First-principles data

Q: What does BLYP give for trigonal CoAuCuBi₃ [No. 164] (under biaxial strain of -0.8% in the (112̄0) plane)?
A: The computed energy gap is 0.00 eV.

Q: What does HISS give for monoclinic VTeS [No. 10] (opposite spins on successive (001) layers)?
A: The computed energy gap is 0.00 eV.

Task: estimate the DD-r²SCANH result for cubic LiHfCoGe [No. 216].
Answer: computed energy gap 1.67 eV

Task: estimate the r²SCAN+D3(BJ) result for monoclinic C₄H₁₀Se [No. 4] (under an applied pressure of 1 GPa).
Answer: computed energy gap 3.83 eV

Q: What does TPSSh give for orthorhombic ordered Fe₂Si₁.₅Ge₁.₅ [No. 21]?
A: The computed energy gap is 0.66 eV.

Q: What does PBEsol+DMFT give for tetragonal Cu₂MnCl₄ [No. 82]?
A: The computed energy gap is 2.31 eV.

Task: estimate the optB88-vdW result for SnPtS4 [P2/m].
Answer: computed energy gap 0.64 eV

Task: estimate the r²SCAN result for monoclinic Mn₂TaNbO₈ [No. 3].
Answer: computed energy gap 0.22 eV

Task: estimate the HSE06 result for Ni3Sb [P63/mmc] (at 15 GPa).
Answer: computed energy gap 0.00 eV

Q: What does HSE06+D3(BJ) give for alpha-tetrathiafulvalene (C₆H₄S₄) [No. 14]?
A: The computed energy gap is 2.22 eV.

Q: What does HSE06+D3 give for monoclinic C₄O₂Se₄ [No. 14] (using the C₄O₂S₄ cell parameters)?
A: The computed energy gap is 3.41 eV.

Task: estimate the HSE06 result for rhombohedral Ga₄Al₃SbAs₆ [No. 160].
Answer: computed energy gap 0.75 eV